DFT results

Calculations on monoclinic NiFeP₆ (space group C2/m) with r²SCAN yield an imaginary part of the interband dielectric function at 3 eV of 21 and an imaginary part of the interband dielectric function at 5 eV of 15. With r²SCAN, we obtain for orthorhombic RhZr₂Hf (space group Cmcm) a plasma frequency of 3.20 eV, a r.m.s. Fermi speed of 2.85 ×10⁵ m/s, a product of resistivity and mean free path of 15.1 ×10⁻¹⁶ Ω m², a minimum unscreened plasma frequency of 2.94 eV, a Drude plasma energy (maximum over directions) of 3.46 eV and a ρλ along the most favorable axis of 14.3 ×10⁻¹⁶ Ω m².